DFT results

Al3CrZr24N32 [P-3m1, #164] by r²SCAN, from the optical spectrum => Drude plasma frequency 2.28 eV
Mg8TiSn7N16 [Pmc21, #26] by DFT-r2SCAN => G-modulus 66 GPa, Young's modulus (Y) 172 GPa
Li2Ga3N3H2 [R3m, #160], (11-20) face by DFT-r2SCAN => specific surface energy 1.39 J m⁻²
FeAl3N4 [P63mc, #186] by DFT-r2SCAN => highest magnetic moment on any atom 3.60 μ_B, saturation magnetisation μ_0M_s 0.00 T, energy by which FM order is favored over the best competing order -41 meV per magnetic atom